First-principles data

Calculations on a Cl atom (bonded to 3 Cu of the surface; one of 3 alike) of reacted AsCl3 (split into As (on Cu) and 3 × Cl (on Cu)) on bare (111)-oriented copper surface (θ = 1.14 nm⁻²) with RPBE ΔSCF on r²SCAN+rVV10 geometries (remark: its lab check passed, but had no case like this; other products may be lower) yield a core-level Cl 2p3/2 binding energy (from the Fermi level, calibrated to one measured line) of 198.38 eV. Calculations on interstitial Al (Al_i) diffusion in tungsten mononitride in Pm-3m with r2SCAN meta-GGA (remark: not checked against measurements; a structure wasn't relaxed in its final electronic state) yield a migration barrier (in all three dimensions) of 7.40 eV and a solution energy at the highest saddle (against bulk Al) of 5.58 eV. With r²SCAN on HSE06 geometries, we obtain for C incorporated on the N sublattice in aluminum nitride (charge +2, spin 1/2, about Cs symmetry, nucleus: Al with 3 N at 1.85 to 1.88 Å and 1 C at 1.95 Å, 1.95 Å from the atom with the most spin) (remark: this charge is never the stable one; the ground state is unsure; the isotropic part lacks core polarization) an isotropic ²⁷Al hyperfine coupling a of -23.5 MHz and an axial ²⁷Al hyperfine coupling b (A∥ = a + 2b) of -0.33 MHz. With transition-state theory on optB88-vdW//r²SCAN+rVV10 (no better than guessing on published processes), we obtain for the initial uptake of bis(ethylcyclopentadienyl)ruthenium after the inhibitor pivalic acid (100 Pa; a layer with a one-molecule gap in each cell wherever it stays) on clean Cu(111) vs. methylated amorphous SiO2 as a proxy for SiOCH, with Si-CH3 and OH densities of 2.8 and 1.4 nm⁻² (precursor partial pressure 10 Pa) (remark: r2SCAN+rVV10 missed its lab check on sticking probabilities; first steps on ideal surfaces, not a film's selectivity; one patch of a glass that a learned potential made; the slab may have a lower form; this approach missed its lab check on selectivity; uptake on Cu(111) is rough; uptake on SiOCH may be too high) a log10 of the uptake rate on Cu(111) over that on SiOCH (250 °C) of 6.8 and a log10 of the uptake rate on Cu(111) over that on SiOCH (350 °C) of 5.0. Calculations on the reaction AlH3F* → AlH2F* + H* on Al-terminated RuAl(100) with harmonic transition-state theory on r²SCAN+rVV10//rev-vdW-DF2 (remark: the same calculation in rev-vdW-DF2 missed its lab check on barriers) yield a log10 of the forward rate constant in s⁻¹ (200 °C) of 2.0, a log10 of the forward rate constant in s⁻¹ (300 °C) of 4.1, a log10 of the forward rate constant in s⁻¹ (400 °C) of 5.5 and a log10 of the backward rate constant in s⁻¹ (300 °C, per site at unit coverages) of 10.0. Calculations on the ligand transfer F* + Hacac → acac* + HF, which hands acac to a top Hf atom (originally bonded to 6 F) on amorphous HfF4 (1.39 nm² cell) with RPBE//r²SCAN+rVV10 (remark: not checked against measurements; one site of one small amorphous model) yield an adsorption energy before reaction (negative if bound) of -0.48 eV, a reaction energy (from the separated reactants to the separated products) of 0.00 eV, a reaction energy (from the separated reactants to the adsorbed products, before desorption) of 0.38 eV, a desorption energy of the gaseous product of -0.38 eV and a reaction energy (from the separated reactants to the separated products, in the surface's lowest form found) of -0.19 eV. Calculations on Y incorporated on the Si sublattice in GeSi3 in P-4m2 (at the 2g position of the ordered alloy, a site surrounded by 2 Si and 2 Ge atoms at 2.38 Å on average, under growth where the defect forms most readily, with Y and Si chemical potentials of -2.07 and 0 eV relative to their elemental values) with r²SCAN with HSE06 band edges (remark: not converged with the cell's size; not checked against measurements) yield a formation energy with Fermi level at valence band top (charge +1) of 3.93 eV, a formation energy with Fermi level at valence band top (charge 0) of 4.27 eV, a formation energy with Fermi level at valence band top (charge -1) of 4.66 eV and a formation energy with Fermi level in mid gap of 4.19 eV. With DFT (PBEsol), we obtain for Nd-doped tetragonal (P42/nmc) HfO2 with Nd on 6.25% of cation sites and compensating vacancies on 1.56% of O sites (epitaxially strained to the (111) plane of the polar phase at -2% biaxial strain, in its own lowest-energy orientation, single Hf30Nd2O63 SQS) (remark: not checked against measurements; the tetragonal cell is distorted, and is tetragonal only on average) a mean optical permittivity of 5.13. Calculations on a freestanding 1.8-nm-thick (112)-oriented thin film of tantalum arsenide in I4_1md (asymmetric slab of 16 atomic layers, Ta-terminated top surface) with RPBE on rescaled r²SCAN geometries (remark: not checked against measurements) yield an excess energy over the bulk crystal (0 K) of 0.203 eV/atom and an excess energy per nominal surface area (0 K) of 1.65 J/m². Calculations on atomic B adsorbed on Ni(111) with rev-vdW-DF2 (remark: this method missed its lab check) yield a formation energy (against BH3(g) and H2(g)) of -0.60 eV. Calculations on the initial uptake of tricarbonyl(2,3-dimethylbutadiene)ruthenium after the inhibitor aniline (100 Pa; a layer with a one-molecule gap in each cell wherever it stays) on clean Ru(0001) vs. methylated amorphous SiO2 as a proxy for SiOCH, with Si-CH3 and OH densities of 2.8 and 1.4 nm⁻² (precursor partial pressure 10 Pa) with transition-state theory on optB88-vdW//r²SCAN+rVV10 (no better than guessing on published processes) (remark: r2SCAN+rVV10 missed its lab check on sticking probabilities; first steps on ideal surfaces, not a film's selectivity; one patch of a glass that a learned potential made; the limits are for a further step that takes 1 s or no time; the slab may have a lower form; this approach missed its lab check on selectivity; uptake on Ru(0001) may be too high; uptake on SiOCH is rough) yield a lower limit of log10 of the uptake rate on Ru(0001) over that on SiOCH (250 °C) of 9.7, a lower limit of log10 of the uptake rate on Ru(0001) over that on SiOCH (350 °C) of 9.2, a upper limit of log10 of the uptake rate on Ru(0001) over that on SiOCH (250 °C) of 11.5 and a upper limit of log10 of the uptake rate on Ru(0001) over that on SiOCH (350 °C) of 11.7. Calculations on the F-43m SiGe host with gallium incorporated at 3.12% of the germanium lattice positions (7.3×10²⁰ cm⁻³) (ordered alloy, periodic dopants in charge state q = 0, undoped lattice parameters from r2SCAN, w/o SOC) with LAK on r²SCAN geometries (remark: the same calculation in HSE06 missed its lab check) yield a calculated change in the band gap (undoped host with as many holes in jellium) of 0.015 eV, an optical effective mass (undoped host with as many holes in jellium) of 0.335 m_e and a unscreened plasma energy (undoped host with as many holes in jellium) of 1.74 eV.